Q: What does r²SCAN ΔSCF with a full core hole give for the Si–CH2–Si(O)(O) dimer capped with H2N– (left) and –F (right) at a strain of +1.5%?
A: The O 1s shift is -0.32 eV and the Si 2p shift of the right atom is 3.32 eV.